Simulation summary

| formula | case | functional | remark | result |
|---|---|---|---|---|
| polar o-Hf0.5Zr0.5O2 with 6.25% of the cations replaced by Ga and 1.56% of the O sites left vacant as compensation | (111) film at -1% biaxial strain, one quasi-random Hf15Zr15Ga2O63 cell, single domain, axis 1 the long one and 3 along the polarization as counted from fluorite | GGA-PBEsol | not checked against measurements | elastic constant C11 348 GPa; elastic constant C22 386 GPa; elastic constant C33 387 GPa; elastic constant C23 133 GPa; elastic constant C13 115 GPa; elastic constant C12 143 GPa |
| wurtzite AlN with C on 4.17% of the anion sites and O on 4.17% of the anion sites | stress-free, Al48C2N44O2 cell, single domain | HSE | not checked against measurements | elastic constant C11 396 GPa; elastic constant C12 139 GPa; elastic constant C13 109 GPa; elastic constant C33 362 GPa; elastic constant C44 120 GPa |
| Ti-doped wurtzite Al0.67Sc0.33N with Ti on 12.5% of cation sites and charge-compensating vacancies on 4.17% of cation sites | stress-free, one quasi-random Al24Sc16Ti6N48 cell, single domain | HSE | not checked against measurements | elastic constant C11 281 GPa; elastic constant C12 155 GPa; elastic constant C13 134 GPa; elastic constant C33 141 GPa; elastic constant C44 115 GPa |
| polar o-Hf0.5Zr0.5O2 with 6.25% of the cations replaced by Gd and 1.56% of the O sites left vacant as compensation | (111) film at +2% biaxial strain, one quasi-random Hf15Zr15Gd2O63 cell, single domain, axis 1 the long one and 3 along the polarization as counted from fluorite | GGA-PBEsol | not checked against measurements | elastic constant C11 289 GPa; elastic constant C22 350 GPa; elastic constant C33 350 GPa; elastic constant C23 109 GPa; elastic constant C13 83 GPa; elastic constant C12 105 GPa |
| w-GaN:Lu with Lu at 16.7% of cation sites | (0001) film at +3% biaxial strain, one quasi-random Ga40Lu8N48 cell, single domain | GGA-PBEsol | not checked against measurements | elastic constant C11 251 GPa; elastic constant C12 97 GPa; elastic constant C13 97 GPa; elastic constant C33 231 GPa; elastic constant C44 85 GPa |
| polar orthorhombic (Pca21) HfO2 with Fe on 6.25% of the cation sites and compensating vacancies on 1.56% of the O sites | stress-free, one quasi-random Hf30Fe2O63 cell, single domain, axis 1 the long one and 3 along the polarization as counted from fluorite | r²SCAN | not checked against measurements | elastic constant C11 324 GPa; elastic constant C22 385 GPa; elastic constant C33 391 GPa; elastic constant C23 120 GPa; elastic constant C13 87 GPa; elastic constant C12 116 GPa |
| w-AlN:B with B at 8.33% of cation sites | (0001) film at +2% biaxial strain, one quasi-random Al44B4N48 cell, single domain | r2SCAN+rVV10 | not checked against measurements | elastic constant C11 381 GPa; elastic constant C12 114 GPa; elastic constant C13 111 GPa; elastic constant C33 338 GPa; elastic constant C44 133 GPa |
| Pca2_1 ZrO2:(Al,Y) with 3.12% Al and 3.12% Y on the cation sublattice and 1.56% charge-compensating V_O on the O sublattice | stress-free, one quasi-random Zr30AlYO63 cell, single domain, axis 1 the long one and 3 along the polarization as counted from fluorite | HSE | not checked against measurements | elastic constant C11 304 GPa; elastic constant C22 388 GPa; elastic constant C33 388 GPa; elastic constant C23 129 GPa; elastic constant C13 89 GPa; elastic constant C12 120 GPa |